Simulation summary

hydroxylated monoclinic HfO2(-111), with 2.3 terminal OH, 2.3 bridging OH and 2.3 H2O per nm², C atom (bonded to H and 2 C; one of 5 alike) of intact adsorbed aniline, coverage 0.76 per nm² / r²SCAN ΔSCF on r²SCAN+rVV10 geometries (remark: its lab check passed, but had no case like this) / C 1s core-level binding energy (CLBE, from the surface's pre-adsorption vacuum level, aligned to one measured peak): 289.85 eV
α-cristobalite SiO2(101) slab with single (Q3) silanols at a coverage of 4.9 nm⁻², C atom (in C3H9O4Si; bonded to 3 H and O) of the adsorbed product of the step O-SiHMe(OEt)* + O3 → O-SiH(OEt)(OOOMe)* (earlier: SiHMe(OEt)2 binds at O-H and loses OEt as EtOH), coverage 0.61 × 10¹⁴ cm⁻² / r²SCAN ΔSCF on r²SCAN+rVV10 geometries (remark: its lab check passed, but had no case like this; the product may have lower forms) / C 1s core-level binding energy (CLBE, from the surface's pre-adsorption vacuum level, aligned to one measured peak): 291.90 eV